| crystal | symmetry | system | method | remark | density of states within about 0.4 eV of the Fermi level [states/eV per atom] |
|---|---|---|---|---|---|
| Sr2Mg4Sn3Bi | P-4m2, #115 | neutral vacant Sn site (5-fold site), 30-atom cell | optB88-vdW | doubtful | 0.301 |
| ordered Mg0.5Zn0.5Ni2 | F-43m, #216 | neutral Ni-on-Zn antisite defect, 24-atom cell | HISS | - | 0.568 |
| Hf4ZnN3 | P63/mmc, #194 | - | r²SCAN+D3(BJ)+SOC | - | 0.319 |
| Cu2HfAs2 | P-3m1, #164 | neutral Li at an interstitial site, 30-atom cell | TM | - | 0.267 |